Simulation summary

crystal, symmetry, theory, remark, ΔH_mix relative to Sr₃Bi₂ (P-3m1) and Ba₃Bi₂ (P-3m1) [meV/atom]
Ba2SrBi2, P-3m1, r2SCANh, doubtful: it includes the strain energy of another functional's geometry, 25.50